## the gas-phase ligand exchange TiH2Br2 + AlH3 → TiH3Br + AlH2Br
CCSD(T)//ωB97X-D3(BJ) results
remark: not checked against measurements
molar reaction enthalpy Δ$_r$H at T = 298 K: 55.3 kJ mol⁻¹